{"formula": "magnesium difluoride", "sg": "P42/mnm, No. 136", "case": "cleavage fracture on (100) planes, rutile-type structure, cut between atomic planes 0.49 Å apart, with F outermost on both sides", "xc": "PBEsol on rescaled r2SCAN geometries", "remark": "not checked against measurements", "relaxed work of separation (both faces together, in the 1×1 cell) [J/m²]": 1.52, "rigid work of separation (both faces together, unrelaxed) [J/m²]": 1.956, "peak traction (in rigid separation, estimated at r2SCAN's peak opening) [GPa]": 14.9}
{"formula": "diamond cubic elemental silicon", "sg": "Fd-3m, No. 227", "case": "substitutional B atom complexed with a substitutional S atom, charge +1, C3v symmetry", "xc": "PBEsol at r2SCAN's lattice", "mean distance from B to 3 Si neighbours (for the defect's B, 64-site cell, one k-point) [Å]": 2.037, "mean distance from S to 3 Si neighbours (for the defect's S, 64-site cell, one k-point) [Å]": 2.337}
{"formula": "wurtzite AlN with Zn on 12.5% of the cation sites and Zr on 12.5% of the cation sites", "case": "stress-free, one quasi-random Al36Zn6Zr6N48 cell", "xc": "HSE06", "static permittivity perpendicular to c (at fixed strain)": 9.30, "static permittivity along c (at fixed strain)": 13.87}
{"formula": "the reaction RuF5* + AlH2* → RuF4* + AlH2F* on Ru(0001)", "xc": "rev-vdW-DF2", "remark": "this method puts whole depositions too far uphill", "reaction energy (each species adsorbed separately) [eV]": -2.19}
{"formula": "phosphorus-doped oxide (PSG) with 1 P per 8 Si (Si32P4O74 cell)", "case": "one He atom", "xc": "r2SCAN+rVV10", "remark": "not checked against measurements; the glass is a bond-switching model", "solution energy at the lowest site (from the free gas, negative if bound, median over 5 cells) [eV]": -0.04, "solution energy at the lowest site with zero-point energy (from the free gas, negative if bound, median over 5 cells) [eV]": -0.03}
{"formula": "SiFI adsorbed on Si-terminated TaSi2(10-12)", "xc": "optB88-vdW//rev-vdW-DF2", "remark": "the same calculation in rev-vdW-DF2 missed its lab check", "formation energy (against HF(g), SiH4(g), HI(g) and H2(g)) [eV]": -2.50}
{"formula": "gaseous SiMe2(OH)2", "case": "name: dihydroxydimethylsilane", "xc": "PBE0-D3(BJ)//ωB97X-D3(BJ)", "remark": "not checked against measurements", "vertical ionization energy [eV]": 10.26, "adiabatic ionization energy [eV]": 9.40}
{"formula": "bare Ta(110)", "case": "ordered monolayer of the phosphonic acid C8H19O3P (R-PO(OH)2 → RPO3H* + ½ H2, R = octyl), 5.21 molecules per nm², 2 per cell", "xc": "rev-vdW-DF2", "number of gauche bonds in the tails [per cell]": 0, "mean number of bonds to the surface [per molecule]": 2, "mean bond length from the molecule's O to the surface's Ta [Å]": 2.16}
{"formula": "an O vacancy near the interface of HfO2/SiO2 on Si(110)", "case": "1.2 Å into the amorphous SiO2 from interface 1, the upper (110) face of Si against SiO2, total charge 0, reaction: Si-Si + H2 → Si-H + H-Si", "xc": "r2SCAN", "remark": "one path at one site in one model; only H's modes are counted; not checked against measurements", "zero-point correction to the forward barrier (with hydrogen) [eV]": -0.041, "zero-point correction to the forward barrier (with deuterium) [eV]": -0.029, "zero-point correction to the reverse barrier (with hydrogen) [eV]": -0.100, "zero-point correction to the reverse barrier (with deuterium) [eV]": -0.071, "zero-point correction to the reaction energy (with hydrogen) [eV]": 0.059, "zero-point correction to the reaction energy (with deuterium) [eV]": 0.042}
{"formula": "amorphous multicomponent oxide with In, Ga and Zn cations in a mole ratio of 2:1:1", "case": "O atom (bonded to 3 In and 1 Zn; 2.87 Å from the defect) at interstitial H (charge +1; as a hydroxyl; nearest metals Ga at 2.3 Å, Zn at 2.5 Å, In at 2.7 Å, Ga at 2.7 Å and Zn at 2.8 Å)", "xc": "r2SCAN", "remark": "not checked against measurements; a learned potential made the glass; without the cell's charged background, about 0.2 eV higher per unit of positive charge; with the core hole its sign may differ", "initial-state O 1s binding-energy shift (relative to its element's mean in the defect-free film) [eV]": 0.17, "initial-state O 1s binding-energy shift (relative to the same atom without the defect) [eV]": 0.06}
{"formula": "OH-terminated α-cristobalite SiO2(101) bearing 4.9 single Si–OH groups per square nanometer", "case": "surface O atom (bonded to Si, and to Hf of the adsorbate; 0.4 Å below the adsorbate-free surface's top heavy atom) beside the adsorbed product of the step Hf-O-H* + Hf(NMe2)4 → Hf-O-Hf(NMe2)3* + HNMe2 (earlier: HfCl4 binds at O-H and loses Cl as HCl, then H2O replaces the grafted group's Cl with OH, releasing HCl (three times)), coverage 0.61 per nm²", "xc": "PBEsol ΔSCF on r2SCAN+rVV10 geometries", "remark": "its lab check passed, but had no case like this; the product may have lower forms", "core-level O 1s binding energy (from the vacuum level of the adsorbate-free surface, calibrated to one measured line) [eV]": 537.01, "core-level O 1s binding-energy shift (relative to the substrate's own line) [eV]": -0.93}
{"formula": "Al3Pd2", "sg": "P-3m1, No. 164", "case": "vacancy-mediated Pd self-diffusion jump, 2.93 Å jump with fractional vector 0.33, 0.67, -0.31", "xc": "PBEsol + a wind-force scattering model", "remark": "the same calculation in r2SCAN missed its lab check; its sign is often wrong in transition metals", "electron-wind coefficient K, the wind's effective charge times the resistivity (negative if pushed along the electron flow) (current along the jump) [μΩ cm]": -279}
{"formula": "tetragonal (P42/nmc) ZrO2 with Si on 6.25% of the cation sites", "case": "clamped to the polar phase's (001) plane at -2% biaxial strain, in its own lowest orientation, one quasi-random Zr30Si2O64 cell", "xc": "r2SCAN+rVV10", "remark": "not checked against measurements", "mean optical permittivity": 4.98}
{"formula": "gaseous SiH3(dmae)", "case": "name: (2-dimethylaminoethoxy)silane", "xc": "CCSD(T)//ωB97X-D3(BJ)", "remark": "not checked against measurements", "vertical ionization energy [eV]": 8.85, "adiabatic ionization energy (the cation is rearranged) [eV]": 7.59}
{"formula": "zincite (zinc(II) oxide)", "case": "Al substitutional on Zn complexed with the Zn vacancy, in its lowest form at each charge", "xc": "HSE06", "remark": "not checked against measurements", "lowest principal value of the elastic dipole (positive if it expands the crystal) (charge 0) [eV]": -1.6, "middle principal value of the elastic dipole (positive if it expands the crystal) (charge 0) [eV]": -1.4, "highest principal value of the elastic dipole (positive if it expands the crystal) (charge 0) [eV]": 0.6}
{"formula": "gas-phase dissociative electron attachment e⁻ + tBuOH → (CH3)2COH⁻ + CH3", "case": "parent molecule: tert-butanol", "xc": "B2GP-PLYP-D3(BJ)//ωB97X-D3(BJ)", "remark": "not checked against measurements", "thermochemical threshold energy at 0 K [eV]": 3.61}
{"formula": "reaction cyclo[CCCHCHCHCH]* → CHCHCHCHCC* on Si-terminated tetragonal WSi2(112)", "xc": "harmonic transition-state theory on RPBE//rev-vdW-DF2", "remark": "the surface itself rearranges", "log10 of the forward rate constant in s⁻¹ (200 °C)": -7.1, "log10 of the forward rate constant in s⁻¹ (300 °C)": -3.6, "log10 of the forward rate constant in s⁻¹ (400 °C)": -1.2, "log10 of the backward rate constant in s⁻¹ (300 °C)": 5.0}
{"formula": "amorphous HfO2 with 6.7 OH per nm²", "case": "tetrakis(tert-butoxo)hafnium adsorbed on a full inhibitor layer of aniline (bound by aniline + OH* → C6H6N* + H2O; 4.2 per nm²), 1.19 nm² cell", "xc": "HSE06-D3(BJ)//r2SCAN+rVV10", "remark": "not checked against measurements; crowded by its periodic images; one patch of a glass that a learned potential made", "molecular adsorption energy (negative if bound) [eV]": -1.08}
{"formula": "nitrogen vacancy near the Si3N4/Si(111) interface", "case": "2.9 Å into the amorphous Si3N4 from interface 2, at a site bonded to 3 Si", "xc": "HSE06", "remark": "one site in one model; one charge is only metastable; this method missed its lab check", "transition level above valence band of Si (+1/0) [eV]": 1.25, "transition level below conduction band of Si (+1/0) [eV]": -0.12, "transition level above valence band of amorphous Si3N4 (+1/0) [eV]": 2.57, "transition level below conduction band of amorphous Si3N4 (+1/0) [eV]": 1.87}
{"formula": "amorphous indium silicon oxide with In:Si = 14:1", "xc": "DD-PBE0", "remark": "a learned potential made the glass; not checked against measurements; larger cells give narrower gaps", "theoretical gap with tail states [eV]": 2.80}
{"formula": "gas-phase reaction Si(NEtMe)4 → Si(NHMe)(NEtMe)3 + C2H4", "xc": "transition-state theory on r2SCAN-D4//PBE0-D3(BJ)", "remark": "not checked against measurements", "log10 of the high-pressure rate constant in s⁻¹ (200 °C)": -18.0, "log10 of the high-pressure rate constant in s⁻¹ (300 °C)": -12.6, "log10 of the high-pressure rate constant in s⁻¹ (400 °C)": -8.7}
{"formula": "a-GaZnO (Ga:Zn = 2:1)", "case": "Ga atom (bonded to 4 O; 3.34 Å from the defect) at an O vacancy (charge +2; the missing O was bonded to 3 Ga; nearest metals Ga at 2.4 Å, Ga at 2.5 Å, Ga at 2.6 Å, Ga at 2.8 Å and Zn at 3.0 Å)", "xc": "r2SCAN", "remark": "not checked against measurements; a learned potential made the glass; includes a lasting rearrangement of the glass; without the cell's charged background, about 0.2 eV higher per unit of positive charge; with the core hole its sign may differ", "initial-state Ga 1s binding-energy shift (relative to its element's mean in the defect-free film) [eV]": 0.13, "initial-state Ga 1s binding-energy shift (relative to the same atom without the defect) [eV]": 0.15}
{"formula": "clean (010) surface of β-Ga2O3", "case": "surface Ga atom (bonded to 3 O, and to S of the adsorbate; level with the adsorbate-free surface's top heavy atom; one of 2 alike) beside reacted EtSH (split into C2H5S (on Ga) and H (on O)), coverage 0.73 per nm²", "xc": "r2SCAN ΔSCF on r2SCAN+rVV10 geometries", "remark": "its lab check passed, but had no case like this; the surface is metastable, as it has a lower form; other products may be lower", "core-level Ga 2p3/2 binding-energy shift (relative to the substrate's own line) [eV]": -0.17, "initial-state part of the Ga 2p3/2 shift (relative to the substrate's own line) [eV]": 0.07, "final-state (screening) part of the Ga 2p3/2 shift (relative to the substrate's own line) [eV]": -0.24}
{"formula": "θ-CuAl2(001) slab with one Zr atom substituted at the Cu site 1.0 Å below its Al-terminated surface", "case": "Zr relaxes off the site", "xc": "BEEF-vdW on rescaled rev-vdW-DF2 geometries", "remark": "the same calculation in rev-vdW-DF2 missed its lab check on pure metals; a whole plane shifted sideways, so it may depend on the slab's size", "substitution energy (Zr taken from solid Zr, Cu returned to solid Cu) [eV]": 0.33}
{"formula": "bare Mo(110) versus methylated amorphous SiO2 (a model of SiOCH), with 2.8 Si-CH3 and 1.4 OH per nm²", "case": "initial uptake of bis(ethylcyclopentadienyl)ruthenium after the inhibitor ethanol (100 Pa; a layer with a one-molecule gap in each cell wherever it stays), precursor at 10 Pa", "xc": "transition-state theory on optB88-vdW//r2SCAN+rVV10 (no better than guessing on published processes)", "remark": "r2SCAN+rVV10 missed its lab check on sticking probabilities; first steps on ideal surfaces, not a film's selectivity; one patch of a glass that a learned potential made; the limits are for a further step that takes 1 s or no time; the slab may have a lower form; this approach missed its lab check on selectivity; uptake on Mo(110) is rough; uptake on SiOCH is rough", "lower limit of log10 of the uptake rate on Mo(110) over that on SiOCH (150 °C)": 6.3, "upper limit of log10 of the uptake rate on Mo(110) over that on SiOCH (150 °C)": 10.0}
{"formula": "AlN(0001), with NH2 on three in four of the top Al atoms and NH3 on the rest", "case": "reaction N-H* + Si(nPr)(OMe)3 → N-Si(nPr)(OMe)2* + MeOH (Si(nPr)(OMe)3 = trimethoxy(propyl)silane), 1.00 nm² cell", "xc": "optB88-vdW//r2SCAN+rVV10", "remark": "not checked against measurements; the polar slab has an unscreened field", "reaction energy (from the separated reactants to the adsorbed products) [eV]": 0.15, "reaction energy (from the separated reactants to the separated products) [eV]": 0.63, "reaction energy (from the separated reactants to the separated products, with the surface annealed) [eV]": 0.39, "desorption energy of the gaseous product [eV]": 0.48}
{"formula": "adsorbed Mo(PF3)3 on Si-terminated Mo3Si(110)", "xc": "rev-vdW-DF2", "shortest bond from adsorbate Mo to surface Si [Å]": 2.61, "shortest bond from adsorbate Mo to surface Mo [Å]": 2.73, "longest Mo-P bond length within the adsorbate [Å]": 2.33, "longest F-P bond length within the adsorbate [Å]": 1.63}
{"formula": "aqueous cleavage of the Ge-Ge bond of Ge(OGeH3)3-GeH3 (a cluster model of germanium under its native oxide) by OH⁻", "case": "3 further explicit waters, etchant at 1 mol/L, associative path", "xc": "LC-ωPBE-D3(BJ)/SMD//B3LYP-D4", "remark": "this method missed its lab check", "Gibbs energy of the product complex relative to the separated reactants (25 °C) [kJ/mol]": 0.9}
{"formula": "low-density non-crystalline InGaZnO4 (mass density 5.24 g/cm³)", "case": "O atom (bonded to 2 In, 1 Ga and 1 Zn; 2.82 Å from the defect) at interstitial H (charge -1; as a hydroxyl; nearest metals In at 2.6 Å, In at 2.6 Å, Ga at 2.7 Å, Ga at 2.8 Å and In at 2.8 Å)", "xc": "r2SCAN", "remark": "not checked against measurements; a learned potential made the glass; metals trap two of the electrons, and in HSE06 such forms are almost never as stable as charge +1; without the cell's charged background, about 0.2 eV higher per unit of positive charge; with the core hole its sign may differ", "initial-state O 1s binding-energy shift (relative to its element's mean in the defect-free film) [eV]": 0.41, "initial-state O 1s binding-energy shift (relative to the same atom without the defect) [eV]": -0.09}
{"formula": "gaseous MeCHO", "case": "name: acetaldehyde", "xc": "binary-encounter-Bethe (BEB) theory on Hartree-Fock orbitals with an ωB97M-V threshold", "remark": "not checked against measurements", "electron-impact ionization rate coefficient (Maxwellian electrons, kT = 2 eV) [m³/s]": 8.8e-17, "electron-impact ionization rate coefficient (Maxwellian electrons, kT = 3 eV) [m³/s]": 7.8e-16, "electron-impact ionization rate coefficient (Maxwellian electrons, kT = 5 eV) [m³/s]": 5.8e-15, "electron-impact ionization rate coefficient (Maxwellian electrons, kT = 10 eV) [m³/s]": 3.5e-14}
{"formula": "aqueous cleavage of the Si-O bond of C6H18O3Si3 (SMILES C[Si]1(C)O[Si](C)(C)[O:2][Si:1](C)(C)O1, between its mapped atoms) by water", "case": "3 further explicit waters, in pure water, direct path with no adduct", "xc": "ωB97M-V/C-PCM//B3LYP-D4", "remark": "this method missed its lab check", "Gibbs energy of the reactant complex relative to the separated reactants (25 °C) [kJ/mol]": 35.4, "Gibbs energy of the transition state relative to the separated reactants (Si-O forms, Si-O breaks and 4 H transfers, 25 °C) [kJ/mol]": 156.0, "Gibbs energy of the product complex relative to the separated reactants (25 °C) [kJ/mol]": 25.5}
{"formula": "orthorhombic Hf0.5Zr0.5O2 between W(001) electrodes", "case": "model's only W atom bonded to nine W and one Zr in the electrode in a stack", "xc": "PBEsol on r2SCAN geometries", "remark": "atoms' shifts narrowly missed their lab check; one small model of the interface", "initial-state W 4f binding-energy shift (relative to the mean line inside the electrode) [eV]": -0.11}